Calculated properties

orthorhombic Ti2BC (space group Pmmm, orthorhombic), spin-restricted
functional: r²SCAN
density: 4.68 g/cm^3
crystal binding energy relative to isolated atoms: 6.72 eV per atom
density of states at the Fermi level: 0.34 per eV per atom